α-cristobalite SiO2(101) with 4.9 single silanols per nm², I atom (in H2ISi; bonded to Si; accepting an H bond from O) of the adsorbed product of the step O-H* + SiH2I2 → O-SiH2I* + HI, coverage 0.61 per nm² by PBEsol ΔSCF on r²SCAN+rVV10 geometries (remark: not checked against measurements; the product may have lower forms) => EB(I 3d5/2) − EB(I 3d5/2, I bonded to Si in SiH₂I₂ gas) -0.41 eV